Formula, Space group, Case, Theory, Result
BaSrAgP, #216, -, RPA@r²SCAN, formation energy -0.74 eV/atom
Pt5InGe, #123, -0.75% biaxial strain in the (001) plane, DFT (PBEsol), V/N 16.0 A^3/atom
TiNBr, #166, +1.5% biaxial strain in the (0001) plane, TASK, hole effective mass m_h* harmonically averaged over directions 1.548 m_e
TiPtGe, P-43m, -, WC, "near-Fermi-level density of states (DOS, window half-width ≈ 0.4 eV) 0.608 states/eV per atom"